DFT results

ZnWN2 (P6_3mc), (10-13) surface plane / DFT (r2SCAN) / surface formation energy 2.32 J/m^2
Mg2Al2C2S (R-3m), (01-15) surface / r2SCAN+rVV10 / surface formation energy 1.23 J/m^2
AlB2-type ThNi2, (0001) surface plane, spin-unpolarized / DFT (r2SCAN) / surface formation energy 1.64 J/m^2
BaSrAlTaO6 (F-43m), (100) surface / DFT (r2SCAN) / surface formation energy 1.33 J/m^2
Cu2ZnFeAl3Te8 (P-42_1m), (103) surface plane / r2SCAN+rVV10 / surface formation energy 0.55 J/m^2
CsZn4Fe5S12 (P1), (11-1) surface plane / DFT (r2SCAN) (remark: perhaps lowered by a distortion) / surface formation energy 0.51 J/m^2
Ba3CrS5 (P6_3/mcm), (0001) surface plane / DFT (r2SCAN) / surface formation energy 0.65 J/m^2
Ni3PdP2 (P-62m), (11-22) surface plane, spin-unpolarized / DFT (r2SCAN) / surface formation energy 0.97 J/m^2
TaNb4Fe4Ge4 (I4/m), (100) surface plane / DFT (r2SCAN) / surface formation energy 2.06 J/m^2
Co3Ni3C (P-31m), (0001) surface / DFT (r2SCAN) / surface formation energy 1.71 J/m^2
Ti2VAl (Cmcm), (221) surface plane / DFT (r2SCAN) / surface formation energy 2.06 J/m^2
CoPd3S (R-3c), (02-21) surface plane / DFT (r2SCAN) / surface formation energy 1.07 J/m^2
Na2SrSn (Pmmn), (101) surface / DFT (r2SCAN) / surface formation energy 0.42 J/m^2
Pt3AlO2 (P-3m1), (01-12) surface plane / DFT (r2SCAN) / surface formation energy 1.60 J/m^2
Lu3RhO6 (Ia-3), (111) surface / r2SCAN+rVV10 / surface formation energy 1.44 J/m^2
Al3VO7 (R3m), (02-21) surface plane / DFT (r2SCAN) (remark: may be polar) / surface formation energy 1.54 J/m^2
ordered Sn0.5Ge0.5 (P2_1/m), (110) surface plane / DFT (r2SCAN) / surface formation energy 0.81 J/m^2
Ca2LuS3 (P-3m1), (10-13) surface plane / DFT (r2SCAN) / surface formation energy 0.74 J/m^2
MnIrGa (P63/mmc), (10-13) surface / DFT (r2SCAN) / surface formation energy 1.43 J/m^2
V2Fe4ZnSi (P4/mmm), (112) surface plane / DFT (r2SCAN) / surface formation energy 2.31 J/m^2
VPd2 (C2/c), (31-2) surface plane / DFT (r2SCAN) / surface formation energy 1.77 J/m^2
Mn2P (Fm-3m), (210) surface plane / DFT (r2SCAN) / surface formation energy 1.34 J/m^2
Hf3O (R-3c), (0001) surface plane / DFT (r2SCAN) / surface formation energy 2.02 J/m^2
TaVPt6 (P4/mmm), (113) surface / DFT (r2SCAN) / surface formation energy 2.12 J/m^2
NaHg6InSi4O4F24 (C2), (001) surface / DFT (r2SCAN) (remark: may be polar) / surface formation energy 0.46 J/m^2
MgV3Si2O8 (Cmcm), (201) surface plane / r2SCAN+U / surface formation energy 1.68 J/m^2
Sc2MnCo3 (P6_3/mmc), (10-11) surface plane / r2SCAN+rVV10 / surface formation energy 2.27 J/m^2
MgAl2Se4 (Pnma), (010) surface plane / r2SCAN+rVV10 / surface formation energy 0.69 J/m^2
Cu2OsRe3S8 (I-42m), (101) surface plane / DFT (r2SCAN) / surface formation energy 0.75 J/m^2
TaMoC (C2/m), (001) surface plane / DFT (r2SCAN) / surface formation energy 2.37 J/m^2
V3CoNi2Si3 (P2_1/c), (101) surface plane / DFT (r2SCAN) / surface formation energy 2.51 J/m^2
Pt8ReO4(PO4)(SO4)6 (P-4), (100) surface plane / DFT (r2SCAN) / surface formation energy 0.48 J/m^2